DFT-PBE run on TaBiPb2O6 in No. 38, biaxially strained by +0.8% in the (001) plane finished: volume per atom = 17.9 Å³ per atom
rev-vdW-DF2 run on Mo3TaS8 in No. 44, biaxially strained by -2.25% in the (010) plane finished: volume per atom = 17.5 Å³ per atom